C-for-Si substitution in the near-interface region of SiO2 on polar-oriented 4H-SiC, interface 1 between 4H-SiC (Si face, (0001)) and amorphous SiO2, 2.1 Å into the SiO2, 4 O nearest neighbours; HSE (remark: one site in one model; one charge is only metastable; includes a wider rearrangement of the stack; this method missed its lab check); transition level above valence band of 4H-SiC (+1/0) -1.37 eV; transition level below conduction band of 4H-SiC (+1/0) 4.50 eV; transition level above valence band of amorphous SiO2 (+1/0) 0.90 eV; transition level below conduction band of amorphous SiO2 (+1/0) 6.58 eV